Compound; Symmetry; Theory; Result
tetragonal LaPtAl2Ge; No. 107; DFT-r2SCAN; "elastic constant (C11) 171 GPa; elastic constant (C12) 60.6 GPa; elastic constant (C13) 67.8 GPa; elastic constant (C33) 181 GPa; elastic constant (C44) 61.1 GPa; elastic constant (C66) 63.3 GPa"
cubic tricopper silicide; No. 221; DFT-r2SCAN; "elastic constant (C11) 224 GPa; elastic constant (C12) 134 GPa; elastic constant (C44) 86.4 GPa"
AuSiTe; C2/m; r²SCAN+rVV10; "elastic constant (C11) 120 GPa; elastic constant (C12) 34.0 GPa; elastic constant (C13) 36.2 GPa; elastic constant (C22) 82.1 GPa; elastic constant (C23) 6.8 GPa; elastic constant (C33) 40.1 GPa"
orthorhombic Nb2Pt3S8; No. 55; DFT-r2SCAN; "elastic constant (C44) 14.7 GPa; elastic constant (C55) 20.1 GPa; elastic constant (C66) 37.1 GPa"
monoclinic Be2PH; No. 6; DFT-r2SCAN; elastic constant (C46) 10.2 GPa
monoclinic RbBiO2; No. 15; DFT-r2SCAN; "elastic constant (C11) 52.1 GPa; elastic constant (C12) 15.4 GPa; elastic constant (C13) 29.4 GPa; elastic constant (C22) 24.4 GPa; elastic constant (C23) 19.0 GPa; elastic constant (C33) 89.1 GPa"
orthorhombic La3CuO6; No. 36; DFT-r2SCAN; "elastic constant (C44) 28.8 GPa; elastic constant (C55) 30.1 GPa; elastic constant (C66) 31.6 GPa"
hexagonal Ag5Mg3F12; No. 189; DFT-r2SCAN; "elastic constant (C11) 107 GPa; elastic constant (C12) 64.4 GPa; elastic constant (C13) 57.3 GPa; elastic constant (C33) 130 GPa; elastic constant (C44) 18.6 GPa"
rhombohedral Mg4Pd3; No. 148; DFT-r2SCAN; "elastic constant (C11) 154 GPa; elastic constant (C12) 67.4 GPa; elastic constant (C13) 52.2 GPa; elastic constant (C33) 162 GPa; elastic constant (C44) 28.3 GPa; elastic constant (C14) -11.6 GPa"
Fe2O(SO4)2·7H2O; P-1; r²SCAN+U+rVV10; "elastic constant (C45) 3.2 GPa; elastic constant (C46) -0.4 GPa; elastic constant (C56) -1.6 GPa"
monoclinic CsMnPO3F3; No. 4; r²SCAN+U; "elastic constant (C11) 47.3 GPa; elastic constant (C12) 15.9 GPa; elastic constant (C13) 24.0 GPa; elastic constant (C22) 74.3 GPa; elastic constant (C23) 23.6 GPa; elastic constant (C33) 69.4 GPa"
rhombohedral BiInTe2; No. 166; r²SCAN+rVV10; "elastic constant (C11) 74.2 GPa; elastic constant (C12) 16.3 GPa; elastic constant (C13) 27.1 GPa; elastic constant (C33) 48.6 GPa; elastic constant (C44) 41.8 GPa; elastic constant (C14) 21.2 GPa"
monoclinic Ni2Rh2Zn; No. 12; DFT-r2SCAN; elastic constant (C46) -15.9 GPa
orthorhombic Sr3Ag4In4; No. 71; DFT-r2SCAN; "elastic constant (C11) 77.6 GPa; elastic constant (C12) 42.2 GPa; elastic constant (C13) 22.7 GPa; elastic constant (C22) 72.7 GPa; elastic constant (C23) 32.3 GPa; elastic constant (C33) 85.0 GPa"
triclinic C12H32Cl2MgN4O6; No. 2; r²SCAN+rVV10; "elastic constant (C24) 5.0 GPa; elastic constant (C25) 1.7 GPa; elastic constant (C26) 1.3 GPa; elastic constant (C34) -4.4 GPa; elastic constant (C35) -0.7 GPa; elastic constant (C36) 1.2 GPa"
monoclinic Y2CoGa2; No. 12; DFT-r2SCAN; "elastic constant (C11) 112 GPa; elastic constant (C12) 53.4 GPa; elastic constant (C13) 44.3 GPa; elastic constant (C22) 131 GPa; elastic constant (C23) 44.9 GPa; elastic constant (C33) 150 GPa"
monoclinic Au3Zn2Al2; No. 12; DFT-r2SCAN; "elastic constant (C11) 176 GPa; elastic constant (C12) 102 GPa; elastic constant (C13) 92.1 GPa; elastic constant (C22) 143 GPa; elastic constant (C23) 84.9 GPa; elastic constant (C33) 168 GPa"
Ba2BiCu2S5; C2/m; DFT-r2SCAN; elastic constant (C46) 0.7 GPa
tetragonal Sc4HfIr5; No. 123; DFT-r2SCAN; "elastic constant (C11) 299 GPa; elastic constant (C12) 95.8 GPa; elastic constant (C13) 145 GPa; elastic constant (C33) 268 GPa; elastic constant (C44) 85.7 GPa; elastic constant (C66) 79.0 GPa"
rhombohedral TlTmSe2; No. 166; r²SCAN+rVV10; "elastic constant (C11) 87.7 GPa; elastic constant (C12) 23.9 GPa; elastic constant (C13) 31.5 GPa; elastic constant (C33) 84.6 GPa; elastic constant (C44) 31.4 GPa; elastic constant (C14) 12.6 GPa"
rhombohedral Sc3HfCo8; No. 160; DFT-r2SCAN; "elastic constant (C11) 214 GPa; elastic constant (C12) 123 GPa; elastic constant (C13) 98.8 GPa; elastic constant (C33) 218 GPa; elastic constant (C44) 24.5 GPa; elastic constant (C14) -20.6 GPa"
La4SnTe3; I4/mmm; r²SCAN+rVV10; "elastic constant (C11) 148 GPa; elastic constant (C12) 12.9 GPa; elastic constant (C13) 13.0 GPa; elastic constant (C33) 145 GPa; elastic constant (C44) 16.5 GPa; elastic constant (C66) 17.6 GPa"
tetragonal PtAu8; No. 139; DFT-r2SCAN; "elastic constant (C11) 212 GPa; elastic constant (C12) 138 GPa; elastic constant (C13) 153 GPa; elastic constant (C33) 186 GPa; elastic constant (C44) 36.5 GPa; elastic constant (C66) 14.8 GPa"
triclinic C18H16CdN14O2; No. 2; r²SCAN+rVV10; "elastic constant (C44) 23.9 GPa; elastic constant (C55) 6.7 GPa; elastic constant (C66) 8.4 GPa; elastic constant (C14) 2.1 GPa; elastic constant (C15) -0.1 GPa; elastic constant (C16) -1.4 GPa"